First-principles data

Ti in place of one W atom 1.5 Å below the W(100) surface / rev-vdW-DF2 / height of Ti relative to the top atomic plane of the clean surface: -1.51 Å / Δr(Ti) relative to the lattice site: 0.03 Å / Ti–W NN distance: 2.49 Å / Bader charge of the titanium atom: 1.04 e / largest host-lattice atomic displacement u_max: 0.04 Å
Ti in place of one Ru atom 2.2 Å below the Ru/Si-terminated CsCl-type RuSi(110) surface / rev-vdW-DF2 / height of Ti relative to the top atomic plane of the clean surface: -1.87 Å / Δr(Ti) relative to the lattice site: 0.33 Å / Ti–Ru NN distance: 2.47 Å / Ti–Si NN distance: 2.64 Å / Bader charge of the titanium atom: 1.22 e / largest host-lattice atomic displacement u_max: 0.39 Å
substitutional Ti at the Al site 2.7 Å below the Al-terminated γ-TiAl(110) surface, (hkl) based on the 4-atom cell / rev-vdW-DF2 / height of Ti relative to the top atomic plane of the clean surface: -2.72 Å / Δr(Ti) relative to the lattice site: 0.01 Å / Ti–Al NN distance: 2.78 Å / d_Ti–Ti (Ti atom to closest Ti): 2.80 Å / Bader charge of the titanium atom: 0.47 e / largest host-lattice atomic displacement u_max: 0.06 Å
Si-terminated Mo₃Si(110) with one Mo atom 0.6 Å below the surface replaced by Ti / rev-vdW-DF2 / height of Ti relative to the top atomic plane of the clean surface: -0.49 Å / Δr(Ti) relative to the lattice site: 0.08 Å / Ti–Mo NN distance: 2.56 Å / Ti–Si NN distance: 2.63 Å / Bader charge of the titanium atom: 1.17 e / largest host-lattice atomic displacement u_max: 0.04 Å
Ti in place of one Ni atom 0.2 Å below the Al/Ni-terminated NiAl(110) surface / rev-vdW-DF2 / height of Ti relative to the top atomic plane of the clean surface: 0.25 Å / Δr(Ti) relative to the lattice site: 0.45 Å / Ti–Al NN distance: 2.63 Å / Ti–Ni NN distance: 2.84 Å / Bader charge of the titanium atom: 0.79 e / largest host-lattice atomic displacement u_max: 0.16 Å
Si-terminated TaSi₂(101̄2) with one Ta atom 3.3 Å below the surface replaced by Ti / rev-vdW-DF2 / height of Ti relative to the top atomic plane of the clean surface: -3.31 Å / Δr(Ti) relative to the lattice site: 0.01 Å / Ti–Si NN distance: 2.57 Å / Bader charge of the titanium atom: 1.13 e / largest host-lattice atomic displacement u_max: 0.06 Å
Ti substituting for one Mo atom at a depth of 1.7 Å in Si-terminated hexagonal MoSi₂(101̄1) / rev-vdW-DF2 / height of Ti relative to the top atomic plane of the clean surface: -1.53 Å / Δr(Ti) relative to the lattice site: 0.14 Å / Ti–Si NN distance: 2.57 Å / Bader charge of the titanium atom: 1.14 e / largest host-lattice atomic displacement u_max: 0.11 Å
Ti in place of one Si atom 1.4 Å below the Si-terminated NiSi2(111) surface / rev-vdW-DF2 / height of Ti relative to the top atomic plane of the clean surface: -1.39 Å / Δr(Ti) relative to the lattice site: 0.05 Å / Ti–Ni NN distance: 2.36 Å / Ti–Si NN distance: 2.61 Å / Bader charge of the titanium atom: 1.25 e / largest host-lattice atomic displacement u_max: 0.10 Å
Ti in place of one Al atom 2.2 Å below the Al/Ir-terminated IrAl(110) surface / rev-vdW-DF2 / height of Ti relative to the top atomic plane of the clean surface: -2.15 Å / Δr(Ti) relative to the lattice site: 0.09 Å / Ti–Ir NN distance: 2.49 Å / Ti–Al NN distance: 2.98 Å / Bader charge of the titanium atom: 1.46 e / largest host-lattice atomic displacement u_max: 0.07 Å
Ti in place of one Ta atom in the top plane of the Ta(110) surface / rev-vdW-DF2 / height of Ti relative to the top atomic plane of the clean surface: -0.02 Å / Δr(Ti) relative to the lattice site: 0.02 Å / Ti–Ta NN distance: 2.77 Å / Bader charge of the titanium atom: 0.71 e / largest host-lattice atomic displacement u_max: 0.04 Å
Ti in place of one Ni atom in the top plane of the ferromagnetic Ni(100) surface / rev-vdW-DF2 / height of Ti relative to the top atomic plane of the clean surface: 0.16 Å / Δr(Ti) relative to the lattice site: 0.16 Å / Ti–Ni NN distance: 2.47 Å / Bader charge of the titanium atom: 1.20 e / change in the slab's magnetic moment: -3.7 μB / largest host-lattice atomic displacement u_max: 0.02 Å